First-principles data

MgLaSn (P31m), neutral Sn vacancy (next to 3 La and 6 Mg), 27-atom cell, from the pure elements by hybrid DFT (HSE06) (remark: doubtful: it includes the strain energy of another functional's geometry) -> energy of formation 2.0 eV
TiZrCN (R3m), neutral Ti vacancy, 28-atom cell, from the pure elements by DFT (r2SCAN) -> energy of formation 5.8 eV
IrRhZnSi (F-43m), neutral Si-on-Ir antisite, 64-atom cell, from the pure elements by SevenNet-0 (machine-learned potential) -> energy of formation 1.3 eV
monoclinic Y3Cu4Si2 (C2/m, no. 12), neutral Y monovacancy (site 1 of 2), 27-atom cell, μi = μi(pure element) by PET-OMat-S (machine-learned potential) -> energy of formation 3.7 eV
Ag6Zn6Sn (C2/m), neutral Ag vacancy (site 3 of 3), 26-atom cell, from the pure elements by DFT (LDA) (remark: doubtful: it includes the strain energy of another functional's geometry) -> energy of formation 1.1 eV
rhombohedral Sc4NiCu2Ga (R-3m, no. 166), neutral Ni on the Ga site, 32-atom cell, μi = μi(pure element) by hybrid DFT (HSE06) (remark: doubtful: it includes the strain energy of another functional's geometry) -> energy of formation 0.4 eV
monoclinic Al6N4PSb (Cm, no. 8), neutral N monovacancy (site 3 of 4), 24-atom cell, μi = μi(pure element) by DFT (r2SCAN) -> energy of formation 2.9 eV
Au5Ag6Cu (Immm), neutral Au vacancy (site 2 of 3), 36-atom cell, from the pure elements by DFT-PBEsol -> energy of formation 1.1 eV
LaAlGe (P63/mmc), neutral La vacancy (site 2 of 2), 48-atom cell, from the pure elements by optB88-vdW (remark: doubtful: it includes the strain energy of another functional's geometry) -> energy of formation 2.8 eV
ZrNb3N4 (P-6m2), neutral Zr-on-Nb antisite (site 1 of 2), 32-atom cell, from the pure elements by PET-OMAD-S (machine-learned potential) -> energy of formation -1.2 eV
tetragonal Ca2ScPt4Al3 (P-4m2, no. 115), neutral Sc on the Al site (8-fold site), 30-atom cell, μi = μi(pure element) by r²SCAN-L (remark: doubtful: it includes the strain energy of another functional's geometry) -> energy of formation 0.4 eV
SnGe7Si4 (Pm), neutral H interstitial, 24-atom cell, from the pure elements by hybrid DFT (HSE06) (remark: doubtful: it includes the strain energy of another functional's geometry) -> energy of formation 1.8 eV